Compound; Space group; Functional; Result; observed
CsRh2As2; I4/mmm; DFT (PBEsol); "density 7.03 g/cm³; states at Fermi level 0.29 per eV per atom"; -
RbNa5O3; P3m1; DFT (PBE); "density 2.60 g/cm³; energy above competing phases 27 meV/atom; cohesive energy 2.85 eV/atom"; -
ThGeO4; I41/amd; r2SCAN meta-GGA; "density 7.09 g/cm³; energy above competing phases -9 meV/atom; cohesive energy 6.55 eV/atom"; density 7.08 g/cm³ (zircon (β), directly measured density)
trivanadium tetrasulfide; P63/m; r2SCAN meta-GGA; "density 3.62 g/cm³; energy above competing phases 47 meV/atom; cohesive energy 4.95 eV/atom; states at Fermi level 0.18 per eV per atom"; -
RbFeCr2O8; C2/m; r2SCAN+U; "density 3.24 g/cm³; energy above competing phases -30 meV/atom"; -
MgRhSi; Pnma; r2SCAN meta-GGA; "density 5.61 g/cm³; energy above competing phases -67 meV/atom; cohesive energy 4.69 eV/atom; states at Fermi level 0.37 per eV per atom"; -
Co2NiGe2; P-6m2; r2SCAN meta-GGA; "density 8.29 g/cm³; energy above competing phases 72 meV/atom; cohesive energy 4.45 eV/atom; states at Fermi level 0.32 per eV per atom"; -
Te2O3F2; P-1; r2SCAN+D4; "density 5.61 g/cm³; energy above competing phases -18 meV/atom"; -
TlNiCl3; P63/mmc; r2SCAN meta-GGA; "density 5.13 g/cm³; energy above competing phases -16 meV/atom; cohesive energy 3.26 eV/atom"; -
delafossite AgTaN2; R-3m; r2SCAN+rVV10; "density 9.87 g/cm³; energy above competing phases 225 meV/atom; cohesive energy 5.93 eV/atom"; -
Hf3Te2; I4/mmm; r2SCAN+rVV10; "density 10.60 g/cm³; energy above competing phases -30 meV/atom; cohesive energy 5.72 eV/atom; states at Fermi level 0.38 per eV per atom"; -
Mn3MoO6; R3; r2SCAN meta-GGA; "density 5.36 g/cm³; energy above competing phases 59 meV/atom; cohesive energy 5.28 eV/atom"; -